{"compound": "HfZrO4", "space_group": "Pc", "system": "W on Hf's site next to interstitial H, polar orthorhombic phase, Hf and Zr in alternate (001) planes, charge 0, spin 1/2, about C1 symmetry, nucleus: Zr with 7 O at 2.04 to 2.26 Å, 3.49 Å from the atom with the most spin", "method": "PBEsol on HSE06 geometries", "remark": "hardly checked against measurements for such a metal; the isotropic part is numerically unsure by about 3 MHz; the isotropic part lacks core polarization", "⁹¹Zr isotropic hyperfine coupling constant [MHz]": -10.7}